Calculations on the (Va_N–Mg_B) defect complex in hexagonal BN (at the measured lattice, charge 0, atom: Mg with 3 N at 1.90 to 2.29 Å and 2 B at 2.44 Å, part of the defect) with r²SCAN (remark: the vacancy's electrons may be shared out unevenly) yield a ground-state partial charge on magnesium from Bader analysis of 1.60 e.
Calculations on B on Mg's site next to a vacancy of Mg in MgO in Fm-3m (charge -1, atom: Mg with 6 O at 2.02 to 2.53 Å, 3.9 Å from the defect) with r²SCAN yield a ground-state partial charge on magnesium from Bader analysis of 1.66 e and a change in Mg Bader charge relative to the perfect crystal of -0.01 e.
Calculations on Mg on Ga's site next to O on P's site in zinc-blende GaP in F-43m (charge 0, atom: Mg with 1 O at 2.10 Å and 3 P at 2.52 Å, part of the defect) with r²SCAN yield a ground-state partial charge on magnesium from Bader analysis of 1.59 e.
With r²SCAN, we obtain for the (Mg_Ti–Al_Ti) defect complex in tetragonal SrTiO₃ (charge -1, atom: Mg with 5 O at 1.97 to 2.02 Å, part of the defect) a ground-state partial charge on magnesium from Bader analysis of 1.67 e.